DFT results

* amorphous TiO2, reaction Ti-O + H2O → Ti-OH + H-O of one molecule with one Ti-O bond, at one 1.92 Å bond picked as typical, with the attacked Ti bonded to 6 O, and the leaving O to 3 Ti at angles of 97° and 155° to the bond: r2SCAN+rVV10 (remark: this method missed its lab check on reaction energies; a learned potential made the glass; other bonds change too; the search is unsure in glasses with a metal; the attacked bond doesn't fully break) reaction energy (from the free gas and the empty glass, negative if favourable) 0.27 eV
* the reaction CH2CHCH2* + O* → CH2CCH2* + OH* on Cu(111): RPBE//rev-vdW-DF2 (remark: not checked against measurements) reaction energy (each species adsorbed separately) 0.48 eV
* reaction CH2CH* → C2H2* + H* on Ru/Si-terminated CsCl-type RuSi(110): rev-vdW-DF2 (remark: not checked against measurements) reaction energy (each species adsorbed separately) 0.51 eV
* hydroxylated monoclinic ZrO2(-111), with 4.5 bridging OH per nm², reaction O-H* + Zr(NMe2)4 → O-Zr(NMe2)3* + HNMe2 (Zr(NMe2)4 = tetrakis(dimethylamido)zirconium) at a full inhibitor layer of (dimethylamino)trimethylsilane (bound by SiMe3(NMe2) + H* → SiC3H9* + C2H7N; 3.0 per nm²), 1.33 nm² cell: r2SCAN+rVV10 (remark: not checked against measurements) reaction energy (from the separated reactants to the adsorbed products) 2.63 eV, reaction energy (from the separated reactants to the separated products) 1.38 eV
* OH-terminated amorphous SiO2 (4.1 OH nm⁻²), reaction [C2H3O2]* + WCl5 → Cl* + [C2H3O2]WCl4 at a full inhibitor layer of acetic acid (bound by AcOH + OH* → C2H3O2* + H2O; 3.4 per nm²), cell footprint 1.45 nm²: optB88-vdW//r2SCAN+rVV10 (remark: not checked against measurements; one patch of a glass that a learned potential made; the slab has a lower form) reaction energy (from the separated reactants to the adsorbed products) -1.19 eV, reaction energy (from the separated reactants to the separated products) -0.08 eV
* NH2NH(ads) → NH2N(ads) + H(ads) on the Ir(111) surface: r2SCAN+rVV10//rev-vdW-DF2 (remark: not checked against measurements) reaction energy (each species adsorbed separately) 0.26 eV
* Ru(0001) at a terrace loading of 4.0 F/nm², etch step *RuOF2 + *F → RuOF3(g) (the Ru is an adatom, and takes F from the terrace), simulation cell with a 1.01 nm² cross-section parallel to the surface: r2SCAN+rVV10 (remark: not checked against measurements; other bonds change too; the open-shell product is less sure) reaction energy (to the separated products) 5.04 eV, desorption energy of the gaseous product 4.94 eV, desorption energy of the gaseous product (from its lowest adsorbed form found) 4.92 eV
* non-crystalline Al2SiO5, reaction Si-O + H2O → Si-OH + H-O of one molecule with one Si-O bond, a single typical 1.61 Å bond between the attacked Si (bound to 4 O) and the leaving O (bound to 2 Si, bond angle 144°): r2SCAN on r2SCAN+rVV10 geometries (remark: the same calculation in r2SCAN+rVV10 missed its lab check on reaction energies; a learned potential made the glass; the search is unsure in glasses with a metal) reaction energy (from the free gas and the empty glass, negative if favourable) 0.52 eV